Simulation summary

crystal, symmetry, functional, states at the Fermi level [per eV per atom]
Pt3AgAu2, P-3m1, r²SCAN, 0.43